[WC] magnesium manganese sulfide MgMn4S6 in R-3, (0001) biaxial strain, ε∥ = -3.6%, ε⊥ = 0: D(E) averaged from about 0.4 eV below to about 0.4 eV above EF = 0.622 states/eV per atom, largest single-site spin moment (m_max) = 2.591 μB
[DFT-PBEsol] Hf3Zr4C2N5 in I4mm, +0.8% biaxial strain in the (001) plane: D(E) averaged from about 0.4 eV below to about 0.4 eV above EF = 0.266 states/eV per atom, E_strained − E_unstrained = 2.761 meV per atom, avg. in-plane stress (+ = tension) = 4.860 GPa